DFT results

With PBEsol, we obtain for Ta4Ti2C3 (P3m1) a V/N of 13.3 Å3/atom.

With MS0, we obtain for Ta3Mo (Immm, no. 71) a computed energy band gap of 0.00 eV.